DFT results

amorphous TiSi2O6, reaction Ti-O + NH3 → Ti-NH2 + H-O of one molecule with one Ti-O bond, at one 1.82 Å bond picked for a low transition state, with the attacked Ti bonded to 6 O, and the leaving O to 1 Si and 1 Ti at an angle of 140° to the bond, in the product by r2SCAN+rVV10 (remark: a learned potential made the glass; other bonds change too; the attacked bond doesn't fully break) => Bader charge of the attacked Ti 2.27 e, Bader charge of the leaving O -1.46 e, Bader charge of the molecule's N -1.36 e, Bader charge of the transferred H 0.69 e